{"compound": "Sc4AsSbPBi", "space_group": "P2/m", "method": "DFT (PBEsol)", "enthalpy of formation [eV/atom]": -1.06}
{"compound": "In5As4Sb", "space_group": "I-4, no. 82", "method": "MS-B86bl", "remark": "doubtful: it includes the strain energy of another functional's geometry", "enthalpy of formation [eV/atom]": -0.20}
{"compound": "Ga3ScO6", "space_group": "R-3, no. 148", "method": "MACE-MPA-0 (machine-learned potential)", "enthalpy of formation [eV/atom]": -2.30}
{"compound": "LiScPtSn", "space_group": "F-43m, no. 216", "method": "r2SCAN meta-GGA", "enthalpy of formation [eV/atom]": -1.02}